DFT results

Pd4 Tl3 (No. 148); DFT-HSE06; ΔEf -0.36 eV atom⁻¹
P1 Sn1 Te2 Y4 (No. 74), C2/m chemical order, 62% hetero-pairs; DFT-r2SCAN; ΔEf -1.46 eV atom⁻¹
Fe1 Hf2 P2 Pd1 (No. 115); DFT (LDA); ΔEf -0.92 eV atom⁻¹
Co1 La4 N4 Pd1 (No. 65); DFT (LDA) (remark: doubtful: it includes the strain energy of another functional's geometry); ΔEf -1.32 eV atom⁻¹